Simulation summary

[LDA] xenon (Xe) (Fmmm): atomic volume = 54 Å^3/atom
[PBEsol] Pb3Be3S2Se4 (Cm): atomic volume = 24 Å^3/atom
[r²SCAN] La2Rh2PdSn3 (Amm2), +1% biaxial strain in the (001) plane: atomic volume = 24 Å^3/atom
[r²SCAN] Sr2MnTaO6 (Fm-3m): atomic volume = 13 Å^3/atom